Formula; Space group; System; Functional; Anharmonic fundamental wavenumber without mode coupling [cm-1]; Anharmonic v = 0 → 2 transition wavenumber [cm-1]; Anharmonic v = 0 → 1 transition wavenumber on deuteration (H → D) [cm-1]; Anharmonic H/D frequency ratio; (ν_anh − ν_harm)/ν_harm [%]
beta-Ga2O3; C2/m; Al on the Ga site neighboring interstitial H, charge +1, at a 6-fold site of Ga, Cs symmetry, local vibrational mode: the highest of 2, mainly a stretch of O-H; r2SCAN meta-GGA; 3429; 6671; 2529; 1.356; -5.0